First-principles data

We ran a fit to the RPA's screening (on r2SCAN's bands) on AlTaO4 [C2/m] and found that its inverse range of the screening is 1.40 Å⁻¹.
When CuAlTeSe [Cc] is calculated with r2SCAN+rVV10, the density-of-states mass of the electrons is 0.15 mₑ, the density-of-states mass of the holes is 0.68 mₑ, the electrons' least distance to the next band, among the states near their edge is 0.21 eV, the electron mass in the lightest direction is 0.15 mₑ, the electron mass in the heaviest direction is 0.16 mₑ and the distance from the electrons' edge to the other spin's is 0.00 eV.
We ran HSE06+D3 on Pb4SnTeS4 [R3m] and found that its computed least direct gap is 0.50 eV, its computed band gap with spin-orbit coupling is 0.09 eV, its density is 7.61 g/cm³ and its energy above competing phases is 30 meV/atom.
When LaPd4As2 [P42/mnm] is calculated with RPBE (remark: −0.50 eV on another face), the adsorption energy of O by RPBE is 0.04 eV.
We ran r²SCAN on the (10-13) face of Zn2Zr3O8 [P63mc] and found that its surface energy is 0.98 J/m².
We ran r²SCAN on Sr4LaO(BO3)3 [Cm] and found that its volume is 14.6 Å³ per atom.
When Mg4Cu [P4/mbm] is calculated with r²SCAN, the bulk modulus is 46 GPa.
We ran r2SCAN+rVV10 on CsDyHgTe3 [Cmcm] (remark: 4f levels left out) and found that its computed band gap is 1.29 eV.
We ran r2SCAN+rVV10 on Ga4Se3S [P63mc] and found that its bulk modulus is 33 GPa.
We ran HSE on BiTiNbO6 [Pna21] and found that its computed band gap is 3.74 eV.
When BaAu2 [P6/mmm] is calculated with r2SCAN+rVV10, the net moment is 0.00 μB per atom.
We ran r²SCAN on Sr7In3O2 [Cmmm] and found that its volume is 28.6 Å³ per atom.